DFT results

Within r2SCAN meta-GGA, Ti2MoTe4 in P21/m (remark: the magnetic order is undecided) is found to have a net magnetic moment of 0.0 μB/atom.
Within r2SCAN+rVV10, alpha-beryllia is found to have a net magnetic moment of 0.0 μB/atom.
Within r2SCAN meta-GGA, Co2Sn2Ge in P-4c2, no. 116 is found to have a net magnetic moment of 0.4 μB/atom.
Within r2SCAN+rVV10, Bi2NiSiS6 in P1, no. 1 is found to have a net magnetic moment of 0.0 μB/atom.
B6C in R-3m, no. 166 was studied in r2SCAN meta-GGA, where its net magnetic moment equals 0.0 μB/atom.
Within r2SCAN meta-GGA, Bi2IrTe5 in P-1, no. 2 is found to have a net magnetic moment of 0.0 μB/atom.
Within r2SCAN meta-GGA, TiNb3Be2B6 in P6/mmm, no. 191 is found to have a net magnetic moment of 0.0 μB/atom.
Cu2Se3 in R-3m, no. 166 was studied in r2SCAN+rVV10, where its net magnetic moment equals 0.0 μB/atom.
Within r2SCAN meta-GGA, Mg3Hf5B8 in P-3m1, no. 164 is found to have a net magnetic moment of 0.0 μB/atom.
V4Si in R-3 was studied in r2SCAN meta-GGA, where its net magnetic moment equals 0.0 μB/atom.
In2GeSe2 in Pnma, no. 62 was studied in r2SCAN+rVV10, where its net magnetic moment equals 0.0 μB/atom.
Mn2Fe2AlB4 in Immm, no. 71 was studied in GGA-PBEsol, where its net magnetic moment equals 0.6 μB/atom.
InAlSe2S in P6_1, no. 169 was studied in r2SCAN meta-GGA, where its net magnetic moment equals 0.0 μB/atom.
Sc3Co4Pd2In2Sn in Immm, no. 71 was studied in r2SCAN meta-GGA, where its net magnetic moment equals 0.0 μB/atom.
Ba2Ir2S5 in P3 was studied in r2SCAN meta-GGA, where its net magnetic moment equals 0.0 μB/atom.
Within r2SCAN+U+rVV10, ordered MoOBr0.5Cl2.5 in Pc, no. 7 (remark: the magnetic order is undecided) is found to have a net magnetic moment of 0.2 μB/atom.
GeSeS2 in P2_12_12_1, no. 19 was studied in r2SCAN meta-GGA, where its net magnetic moment equals 0.0 μB/atom.
Within r2SCAN meta-GGA, Nb7C2 in Cmc2_1, no. 36 is found to have a net magnetic moment of 0.0 μB/atom.
Al2B5 in P63/mmc was studied in r2SCAN meta-GGA, where its net magnetic moment equals 0.0 μB/atom.
Ti3Nb3CdGa in R3, no. 146 was studied in r2SCAN+rVV10 (remark: the magnetic order is undecided), where its net magnetic moment equals 0.2 μB/atom.
Within GGA-PBEsol, Ta2OsSi in P4_2/n, no. 86 is found to have a net magnetic moment of 0.0 μB/atom.
MgGe2Se5 in P2_1, no. 4 was studied in r2SCAN+rVV10, where its net magnetic moment equals 0.0 μB/atom.
Sn2VO4F in P-1, no. 2 was studied in r2SCAN+rVV10, where its net magnetic moment equals 0.0 μB/atom.
TiWS4 in P2, no. 3 was studied in r2SCAN+rVV10 (remark: the magnetic order is undecided), where its net magnetic moment equals 0.0 μB/atom.